hexagonal GaN, substitutional O impurity at the N site neighboring a substitutional Li impurity at the Ga site, q = 0, S = 1/2, approximate Cs symmetry | PBEsol on HSE06 geometries | net spin on all the Ga atoms: 0.00 electrons | net spin on all the Li atoms: 0.02 electrons | net spin on all the N atoms: 0.98 electrons | net spin on all the O atoms: 0.00 electrons
Fd-3m Ge_(1−x)Mg_x with x = 1.56% (6.8×10²⁰ substitutional Mg atoms per cm³), non-SOC calculation, ordered array of neutral impurities, host at its undoped r2SCAN lattice constants, conduction band edge defined at L | LAK on r2SCAN geometries (remark: not checked against measurements) | shift of the valence band edge on doping (aligned at the host's cores): 0.223 eV | spectral weight kept by the valence band edge: 84 % | share of the valence band edge on Mg: 1.5 % | shift of the conduction band edge on doping (aligned at the host's cores): 0.073 eV | spectral weight kept by the conduction band edge: 91 % | share of the conduction band edge on Mg: 0.1 %
alpha-quartz GeO2, substitutional Al impurity at the Ge site neighboring a substitutional Al impurity at the Ge site, charge -1, spin 1/2, about C1 symmetry, nucleus: O with 1 Ge at 1.70 Å and 1 Al at 1.72 Å, 2.88 Å from the atom with the most spin | PBEsol on HSE06 geometries | isotropic ¹⁷O hyperfine coupling a: -0.96 MHz | axial ¹⁷O hyperfine coupling b (A∥ = a + 2b): -10.6 MHz | quadrupole coupling eQVzz/h of ¹⁷O: -5.75 MHz | net spin on the atom (in its Voronoi cell): 0.068 electrons
4H-CSi, O interstitial neighboring a Si-on-C antisite defect, at the k site of C, total magnetic moment 1 μ_B for q = +1 and 0 μ_B for q = 0 | DD-r2SCAN (remark: one charge is never the lowest (negative U); such values missed their lab check) | emission width at 0 K (electron capture at charge +1): 0.47 eV | emission width at 0 K (hole capture at charge 0): 0.36 eV